We ran rev-vdW-DF2 on the reaction Mo(C6H6)* → Mo(cyclo[CCHCHCHCHCH])* + H* on Si-terminated tetragonal MoSi2(112) precovered with 9.7 Si per nm² (1.24 nm² cell) (remark: this method missed its lab check on clean surfaces' barriers; the layer has a lower arrangement that the search missed; the barrier may be far too high, as the path may not begin at the reactant's lowest pose; the surface itself rearranges; counts from the reactant's rearranged layer; the top may be too high, as its layer is in a higher form than the reactant's; the barrier may be too low, as DFT didn't follow the whole path; it binds differently on the clean surface) and found that its energy of the transition state less that on the clean surface, both relative to the gas is 0.58 eV.
We ran scalar-relativistic r2SCAN on the platinum–lead neutral-atom pair in isolation (lowest electronic state found, relative to the separate atoms) (remark: not checked against measurements; lacks spin-orbit coupling, which matters here) and found that its interaction energy (1.2 Å apart) is 159.8 eV, its interaction energy (1.3 Å apart) is 103.5 eV, its interaction energy (1.4 Å apart) is 66.76 eV, its interaction energy (1.5 Å apart) is 42.07 eV, its interaction energy (1.6 Å apart) is 25.24 eV and its interaction energy (1.8 Å apart) is 6.899 eV.
We ran rev-vdW-DF2//r2SCAN+rVV10 on the reaction [C5H4N]* + Mo(CO)6 → [C5H4N]Mo(CO)5* + CO at a full inhibitor layer of pyridine (bound by pyridine → C5H4N* + ½ H2; 4.7 per nm²), less one molecule per cell, on bare W(110) slab (1.48 nm² cell) (remark: not checked against measurements; from a constrained structure, not a true saddle; other bonds change too; the top may be a constrained point on the way into the layer) and found that its transition-state energy (relative to the separated reactants) is 0.95 eV.
When a C vacancy near the interface of SiO2 on 4H-SiC(11-20) (3.8 Å into the 4H-SiC from interface 2, at a site bonded to 4 Si, Fermi level at the VBM of 4H-SiC, against graphite) is calculated with HISS (remark: one site in one model; not checked against measurements), the formation energy (charge +2) is 1.50 eV.
When a single In interstitial in amorphous sp² BN (charge +1, mean over cells) is calculated with DFT-r2SCAN (remark: the glass is a bond-switching model), the Bader charge of In (at the start of migration) is 0.78 e, the net spin moment (at the start of migration) is 0 μB, the distance from In to its nearest atom (at the start of migration) is 2.53 Å and the strain energy of the glass (at the start of migration) is -1.71 eV.
When wurtzite AlN co-doped with Zn (8.33% of cation sites) and Si (8.33% of cation sites) (stress-free, one quasi-random Al40Zn4Si4N48 cell) is calculated with r2SCAN+rVV10, the longitudinal sound speed along c at open circuit is 10.68 km/s.
We ran DFT-r2SCAN on AlN (P63mc) (wurtzite structure, in uniaxial strain normal to (11-20), lateral lattice held) and found that its stiffness of the softest long-wavelength acoustic wave (at 15% tensile strain) is 76.9 GPa and its stiffness of the softest long-wavelength acoustic wave (at 21% tensile strain) is 51.5 GPa.
We ran ωB97X-D3(BJ) on gaseous MoCl4 and found that its dipole moment is 0.01 D.
We ran HSE06-D3(BJ)//r2SCAN+rVV10 on the etch step (*O)SiF3 + HF(g) → *OH + SiF4(g) (HF breaking the last Si-O back bond; once the site has reacted with 2 HF) on α-cristobalite SiO2(101) surface with a coverage of 4.9 F/nm² (1.63 nm² cell) (remark: not checked against measurements) and found that its adsorption energy before reaction (negative if bound) is -0.32 eV, its reaction energy (from the separated reactants to the separated products) is -0.02 eV, its reaction energy (from the separated reactants to the separated products, at the best site found) is -0.14 eV, its reaction energy (from the separated reactants to the adsorbed products, before desorption) is -0.40 eV and its desorption energy of the gaseous product is 0.38 eV.
We ran r2SCAN+rVV10 on Cu(111) slab, initially bare, with Br surface coverage of 9.1 atoms per square nanometre (0.66 nm² cell) (remark: a rebuilt layer, which a real surface needn't reach) and found that its mean Bader charge before the modification (surface Cu bonded to 1 Br of the added atoms) is -0.03 e, its mean Bader charge after the modification (surface Cu bonded to 1 Br of the added atoms) is 0.15 e, its mean length of the intact back bonds to Cu before the modification (surface Cu bonded to 1 Br of the added atoms) is 2.513 Å and its mean length of the intact back bonds to Cu after the modification (surface Cu bonded to 1 Br of the added atoms) is 2.513 Å.
When the reaction Al-O + HF → Al-F + H-O of one molecule with one Al-O bond in vitreous Al2SiO5 (at one 1.75 Å bond picked as typical, with the attacked Al bonded to 4 O, and the leaving O to 3 Al at angles of 93° and 146° to the bond) is calculated with PBE0-D3(BJ) on r2SCAN+rVV10 geometries (remark: barely checked against measurements; a learned potential made the glass; other bonds change too; probably about 0.2 eV too low, to judge by coupled cluster on molecules; the search is unsure in glasses with a metal; a higher saddle may lie on the way), the transition-state energy (relative to the free gas and the empty glass) is 0.86 eV and the activation barrier (from the molecule's lowest state beside the bond) is 1.39 eV.
When atomic H on Cl-precovered Mo(321) (9.0 Cl/nm²) (1.11 nm² cell) is calculated with rev-vdW-DF2 (remark: this method missed its lab check on clean surfaces), the formation energy (against H2(g)) is -0.44 eV and the change in adsorption energy from the clean surface (positive if weaker) is 0.33 eV.